Compound & Symmetry & System & Method & Result & experiment \\
\hline
rhombohedral elemental antimony & #166 & neutral C_i, 32-atom simulation cell, with respect to the elemental phases & PET-OMat-S (machine-learned potential) & formation energy 3.8 eV & - \\
tetragonal CoAg & #129 & (110) face, film thickness 3.9 Å & DFT (PBEsol) & net magnetic moment 0.9 μB/atom & - \\
cassiterite (tin(IV) oxide) & - & (100) face, film thickness 7.2 Å & DFT (PBEsol) & ionization energy 8.0 eV & SnO2 (P42/mnm): ionisation energy = 8.6 eV \\
tetragonal CrCo2 & #139 & - & DFT (PBEsol) & volume 10 Å³/atom & - \\
monoclinic In3Ga2P3As2 & #8 & - & PET-MAD-S 1.6 (machine-learned potential) & volume 25 Å³/atom & - \\
γ-phosphorus(V) nitride & #44 & (100) face, film thickness 6.5 Å & MACE-MPA-0+D3(BJ) (machine-learned potential) & surface energy 2.9 J/m2 & - \\
ScZnAlO4 & R3m & - & DFT (PBEsol) & mean electron effective mass 0.31 m_e & - \\
monoclinic CsGeBr2Cl & #8 & (010) face, film thickness 4.0 Å & HSE06@PBE & calculated band gap 4.3 eV & - \\